MgO [Fm-3m], Sc on Mg's site, charge +1, no free-carrier scattering, 1e20 defects/cm³ by r2SCAN + T-matrix and Boltzmann transport (remark: this method missed its lab check on dopants that give free carriers) -> lattice thermal conductivity at 300 K with defect scattering from the mass difference only 48.9 W/(m K)
H/Si(100)-(2×1) at one H per dimer atom, reaction GeH4 → GeH3* + H* (opening one of the surface's Si-Si bonds), in-plane cell area 1.18 nm² by optB88-vdW//r2SCAN+rVV10 (remark: r2SCAN+rVV10 missed its lab check on barriers) -> activation energy from the adsorbed state 2.23 eV, transition-state energy relative to the separated reactants 1.96 eV
an isolated pair of neutral He and Zn atoms, lowest electronic state found, positive if the Zn end is positive by scalar-relativistic r2SCAN -> dipole at 2 Å internuclear separation -1.39 D, dipole at 2.2 Å internuclear separation -0.99 D, dipole at 2.4 Å internuclear separation -0.68 D, dipole at 2.6 Å internuclear separation -0.47 D, dipole at 2.8 Å internuclear separation -0.31 D, dipole at 3 Å internuclear separation -0.21 D
loss of neutral Mn from gas-phase Mn(CO)⁺ to give CO⁺ by ωB97M-V//ωB97X-D3(BJ) (remark: not checked against measurements) -> D(0 K) 7.10 eV
OH-covered monoclinic HfO₂(1̄11) (2.3 terminal OH nm⁻², 2.3 bridging OH nm⁻²), band of the O-H stretch of OH bonded to Hf (one mode per cell) at the reacting site before the step O-H* + MoO2Cl2 → O-MoO2Cl* + HCl, 1.3 nm² per periodic cell by rev-vdW-DF2 (remark: such values missed their lab check in r2SCAN+rVV10) -> harmonic vibrational wavenumber ν̃ 3684 cm-1
amorphous oxide with a metal composition of In:Ga:Zn = 2:2:1, O atom (bonded to 2 In and 1 Ga; 2.55 Å from the defect) at interstitial H (charge -1; as H on metal; nearest metals Ga at 1.8 Å, In at 1.9 Å, Ga at 2.8 Å, In at 3.1 Å and In at 3.3 Å) by HSE06 on r2SCAN geometries (remark: such values missed their lab check; a learned potential made the glass; usually not the lowest form at this charge) -> ¹⁷O quadrupolar coupling constant C_Q 5.50 MHz
gaseous BCl3(OH2), name: aquatrichloroboron by ωB97X-D3(BJ) -> largest ∠Cl–B–O 104 deg
RhF₂(NH₂) → RhF₂ + NH₂ (gas phase) by B2GP-PLYP-D3(BJ)//ωB97X-D3(BJ) (remark: not checked against measurements; a ground state's spin is unsure) -> bond dissociation energy at 0 K 1.84 eV
GaAs [F-43m], Sn on Ga's site at the antiphase boundary on (110), after sliding sideways from the ideal structure, charge +1 by DFT-r2SCAN -> QTAIM charge of Sn in the site adjacent to the fault plane 0.59 e, d_min(Sn–X) at the site nearest the fault plane, X = any neighboring atom 2.6 Å, tin Bader net charge away from the fault (bulk-like site) 0.84 e, dNN(Sn) far from the fault 2.598 Å
methylated amorphous SiO₂ with 2.8 Si-CH₃/nm² and 1.4 OH/nm² (model of SiOCH), bis(ethylcyclopentadienyl)ruthenium adsorbed on a full inhibitor layer of (dimethylamino)dimethyl(octyl)silane (bound by SiMe2(nOct)(NMe2) + H* → SiC10H23* + C2H7N; 0.7 per nm²), in-plane cell area 1.45 nm² by transition-state theory on r2SCAN+rVV10 (remark: not checked against measurements; one patch of a glass that a learned potential made; the slab may have a lower form; with estimated vibrations) -> Arrhenius activation energy for molecular desorption (250 °C) 0.58 eV, base-10 logarithm of the Arrhenius A factor for non-dissociative desorption in s⁻¹ at 250 °C 18.2, log10 k_des (k_des in s⁻¹) for desorption of the intact molecule at 150 °C 11.3, log10 k_des (k_des in s⁻¹) for desorption of the intact molecule at 250 °C 12.7
Sn(NMe2)4 adsorbed on amorphous InGaZnO4 with 6.9 OH per nm², coverage 0.86 per nm², reacted: SnC8H25N4 (with H from the surface, on Ga and O) by r2SCAN+rVV10 (remark: not checked against measurements; one small patch, and a learned potential made the glass; the surface is metastable, as it has a lower form; other products may be lower) -> reactive adsorption energy relative to the gas-phase molecule (negative = exothermic) -2.62 eV
4H-silicon carbide, Sr dopant on a Si site (Sr_{Si}), polytype 4H, cubic (k) Si site, charge state -2, N_def = 1E20 cm^-3, carrier scattering of phonons omitted by PBEsol (partly with r2SCAN force constants) + T-matrix and Boltzmann transport (remark: the same calculation in r2SCAN missed its lab check on dopants that give free carriers; the defect's scattering is probably a little low; from a small supercell, whose images affect the defect strongly) -> mean phonon relaxation rate due to defect scattering at 2 THz 4.2 ns⁻¹, mean phonon relaxation rate due to defect scattering at 3 THz 860 ns⁻¹, mean phonon relaxation rate due to defect scattering at 4 THz 85 ns⁻¹, mean phonon relaxation rate due to defect scattering at 6 THz 70 ns⁻¹, mean phonon relaxation rate due to defect scattering at 8 THz 130 ns⁻¹, mean phonon relaxation rate due to defect scattering at 12 THz 110 ns⁻¹
gas-phase dissociative ionization e⁻ + RhCp(NCMe) → Rh(NCMe) + Cp⁺ + 2 e⁻, NCMe: acetonitrile by ωB97M-V//ωB97X-D3(BJ) (remark: not checked against measurements) -> 0 K thermochemical limit for the reaction 11.33 eV
amorphous Si3N4 with 4.3 NH2 and 4.3 NH per nm², reaction N-H* + Ru(EtCp)2 → N-Ru(EtCp)* + EtCpH (Ru(EtCp)2 = bis(ethylcyclopentadienyl)ruthenium) at a full inhibitor layer of butylamine (bound by BuNH2 → C4H11N*; 1.7 per nm²), less one molecule per cell,, 1.16 nm² cell by r2SCAN+rVV10 (remark: an unconfirmed saddle; one patch of a glass that a learned potential made; the slab has a lower form) -> r‡(H–C) for the reacting atoms 1.33 Å, r‡(Ru–N) for the reacting atoms 2.32 Å, r‡(N–H) for the reacting atoms 1.42 Å, d(Ru–C)_TS, shortest of 5 reacting pairs 2.33 Å, TS Ru–C distance (reacting, longest of 5) 3.72 Å
the aqueous cleavage of the Ge-Si bond of Ge(SiH3)F2-SiH3 (a cluster model of SiGe) by OH⁻, 3 further explicit waters, etchant at 1 mol/L, associative path by r2SCAN-D4/SMD//B3LYP-D4 (remark: this method missed its lab check; no saddle was found, so a constrained structure stands in for it) -> Gibbs free energy of the first transition state (Ge-O bond formation) relative to the separated reactants at 25 °C 27.2 kJ mol⁻¹
gas-phase ion-pair formation e⁻ + Rh(C5Me5)(C2H4) → Rh(C2H4)⁺ + C5Me5⁻ + e⁻ by B2GP-PLYP-D3(BJ)//ωB97X-D3(BJ) (remark: not checked against measurements) -> 0 K thermochemical limit for the reaction 9.56 eV